Q: What does LDA give for MnSnCl6 [R3, No. 146] (ε_biax = +3% in the (0001) plane)?
A: The net magnetization is 0.62 μB/atom.